Within r2SCAN, olivine-type NaTmGeO₄ (at 600 K) is found to have a wavenumber below which vibrational modes carry 50% of the heat current of 54 cm^-1 and a wavenumber below which vibrational modes carry 90% of the heat current of 151 cm^-1.
Within r²SCAN+rVV10, monoclinic BiSe₂ (bismuth diselenide) (C2/m, no. 12) (at 300 K) is found to have a lattice thermal conductivity κL in the a direction of 1.1 W/m·K, a lattice thermal conductivity along [010] of 2.3 W/m·K and a κL,c of 1.3 W/m·K.
Within r2SCAN, tetragonal Ag₂SO₄ (silver(I) sulfate) (I4̄2m, no. 121) is found to have a maximum Pockels coefficient r_max of 3.20 pm/V, a max. electro-optic FOM (n³r) of 17.5 pm/V and a maximum electro-optic figure of merit n³r/ε (ε along the field) of 1.01 pm/V.
N-type carriers in trigonal HgAsP (P3m1, no. 156) was studied in HSE06 + spin-orbit coupling, where its Seebeck coefficient at 600 K and a carrier concentration of 1e+18 cm⁻³ equals -478 μV K⁻¹, its Seebeck coefficient at 600 K and a carrier concentration of 1e+19 cm⁻³ equals -309 μV K⁻¹, its Seebeck coefficient at 600 K and a carrier concentration of 1e+20 cm⁻³ equals -139 μV K⁻¹ and its Seebeck coefficient at 600 K and a carrier concentration of 1e+21 cm⁻³ equals -60 μV K⁻¹.